DFT results

r2SCAN+rVV10 run on C4H8Cl4O2Te (Cmcm) finished: electron band mass = 1.60 m₀